According to DFT (PBEsol), Bi1 Ga2 In2 P3 [#160] has a calculated band gap of 0.00 eV.
According to DD-RSH-CAM, CsNa₂RhCl₆ (cesium sodium rhodium chloride) [#148] has a calculated band gap of 6.78 eV.
At the HISS level, Mg7S3Te4 [Imm2] shows a calculated band gap of 2.94 eV.
According to HSE06 hybrid DFT, S1 Se1 Te4 Zr3 [#156] (ε_biax = +1% in the (0001) plane) has a calculated band gap of 0.00 eV.
At the HSE06 hybrid DFT level, Hf₂GaO (hafnium gallium oxide) [#8] shows a calculated band gap of 0.00 eV.
According to DFT-LDA, intermetallic V₁₀InGa [#12] has a calculated band gap of 0.00 eV.
According to HSE06 hybrid DFT, intermetallic YTiCu [#129] has a calculated band gap of 0.00 eV.
At the HSE06 hybrid DFT level, Fe₂NiB₂ (iron nickel boride) [#10] shows a calculated band gap of 0.00 eV.
At the HSE06 hybrid DFT level, Cu3 S2 Sb1 Te2 [#35] shows a calculated band gap of 0.00 eV.
According to SCAN, YScC [P2/m] (+2.4% uniaxial strain along [010], other dimensions held) has a calculated band gap of 0.00 eV.
According to HSE12s, BaAgIn₂Ge (barium silver indium germanide) [#44] has a calculated band gap of 0.00 eV.
At the HSE06 hybrid DFT level, HfTiSe₄ (hafnium titanium selenide) [#12] (lattice parameters set to HfSnSe₄ values) shows a calculated band gap of 0.79 eV.